Computed values

r2SCAN on HSE06 geometries gives the (Sc_Hf–N_O) defect complex in monoclinic HfO₂ [P2₁/c] (defect charge -1, S = 1/2, O position (4 × Hf, d_avg = 2.20 Å), ~C1 point symmetry) (remark: this charge is never the stable one) a net spin magnetization summed over all Hf sites of -0.01 electrons, a net spin magnetization summed over all N sites of 0.78 electrons, a net spin magnetization summed over all O sites of 0.21 electrons and a net spin magnetization summed over all Sc sites of 0.03 electrons.

harmonic transition-state theory on optB88-vdW//rev-vdW-DF2 predicts that the elementary step Si₂H₆* + Cl* ⟶ SiH₃SiH₂* + HCl* on Cl-precovered Ir(111) at 7.8 Cl per nm² (supercell area of 1.03 nm²) (remark: the same calculation in rev-vdW-DF2 missed its lab check on clean surfaces' barriers; a bond is so stretched that an adsorbate may be little more than its pieces; the layer rearranges into a higher form than its reference, and a lower one may exist; the search may have missed a lower arrangement of the layer; no saddle was found on the path; may be too fast, as any rise to the separated fragments isn't counted) has a log10 of the reverse rate constant in s⁻¹ at 300 °C, per site at unit coverages of 2.4.